Computed values

Crystal	Case	Functional	Remark	IR intensity per cell with the field normal to the surface [km/mol]
otherwise H-covered Si(110)	band of the bend of SiH bonded to Si (mixed with the bend of SiH bonded to three Si; one mode per cell) at the reacting site after the step SiH2Cl* → SiH* + HCl(g) (at two bonded surface atoms (Si-SiH2Cl and Si-H)), 1.3 nm² cell	r2SCAN+rVV10	not checked against measurements; this method's intensities are noisy on Si and Ge, and weak ones by twofold or more; the product may have lower forms	2.3